Formula & Symmetry & System & Theory & Remark & Result \\
\hline
monoclinic ZrO2 & P21/c & Ge on Zr's site next to Sr on Zr's site, charge -1, spin 1/2, about C1 symmetry, nucleus: O with 3 Zr at 2.06 to 2.14 Å, 2.71 Å from the atom with the most spin & r2SCAN on HSE06 geometries & this charge is never the stable one; in a test radical the isotropic part was over 25% off the all-electron value & isotropic ¹⁷O hyperfine constant A_iso -5.55 MHz; uniaxial hyperfine constant b of the oxygen-17 nucleus (A∥ = a + 2b) -3.84 MHz \\
the reaction Al(CH3)3* → Al(CH3)2* + CH3* on Al-terminated γ-TiAl(110) precovered with 6.6 I per nm² & - & 1.37 nm² cell & RPBE//rev-vdW-DF2 & the saddle has no imaginary mode on a rigid slab; the surface itself rearranges; the layer rearranges into a higher form than its reference, and a lower one may exist; may include a further rebuilding of the surface; getting through the layer probably has a higher barrier & E_TS relative to the gas-phase reactant 3.20 eV \\